KPd2O3 (No. 166), neutral vacancy on the K sublattice (VK), 24-atom cell by PBEsol (remark: doubtful) => net spin moment of the cell 0.002 μB, largest spin moment on one atom 0.001 μB
Hf5Te4 (No. 87) by PBE => lattice constant a 10.76 Å, lattice constant c 3.781 Å, density 10.65 g/cm³, mean distance to the nearest neighbour 2.940 Å, shortest distance between two atoms 2.918 Å
zirconium(III) nitride (ZrN) (No. 194), C-for-N substitution (CN), under +0.8% of biaxial strain in the (0001) plane, 1 in 18 by vdW-DF-C09 => density of states within about 0.4 eV of the Fermi level 0.261 states/eV per atom
Ta2WN3 (No. 189), (10-10) surface, 13.4 Å film by PET-MAD-S 1.6 (machine-learned potential) => surface energy 2.97 J/m²
SnGeSe4 (No. 10), neutral Ge antisite on the Sn site (GeSn), under +1.5% of biaxial strain in the (100) plane ({0001} on the underlying hexagonal axes), 24-atom cell, from the pure elements by rev-vdW-DF2 (remark: doubtful: it includes the strain energy of another functional's geometry) => formation energy 0.38 eV
aragonite-type lead(II) carbonate, (0 1 0) surface, 5.2 Å film by SCAN => ionization energy 6.98 eV
CaZrNP (No. 160) by PBE => volume 17.0 Å³ per atom
Ca2AsCl (P3m1), Se substituting for Cl, 1 in 9 by LAK (remark: doubtful: it includes the strain energy of another functional's geometry) => substitution energy 2.09 eV
WMoN2 (No. 44), (1 0 0) surface, 7.2 Å film by PET-OMAD-S (machine-learned potential) => surface energy 2.02 J/m²
CsCl-type ruthenium monosilicide by PBE => density of states within about 0.2 eV of the Fermi level 0.127 states/eV per atom
Al3PAs2 (No. 156), (11-20) surface, 4.0 Å film by PBE => surface energy 0.60 J/m²
HfTaTe4 (No. 10), sheet, 1 layer by PBE+D3(BJ) => density of states within about 0.2 eV of the Fermi level 0.527 states/eV per atom
Mo2SSe3 (No. 156), neutral vacancy on the Se sublattice (VSe) (site 1 of 3), 24-atom cell, from the pure elements by PBE+D3(BJ) => formation energy 3.00 eV
Ir3PtAg4 (P-6m2) by PBE => density 15.55 g/cm³, mean distance to the nearest neighbour 2.754 Å, lattice constant a 5.524 Å, lattice constant c 4.862 Å, mean distance from Ir to its 12 nearest neighbours 2.834 Å, mean distance from Pt to its 12 nearest neighbours 2.837 Å
CsO2 (I4/mmm), S substituting for O, under -2% of biaxial strain in the (001) plane, 1 in 16 by PBEsol => substitution energy -0.31 eV
pyrite-type palladium diarsenide by HSE06 => computed band gap 0.00 eV